Simulation summary

PET-MAD-S 1.6 (machine-learned potential) predicts that AuCuLaMg [No. 160] has a formation energy per atom of -0.48 eV atom⁻¹. PBEsol gives Al5Hf3B [No. 155] a formation energy per atom of -0.22 eV atom⁻¹.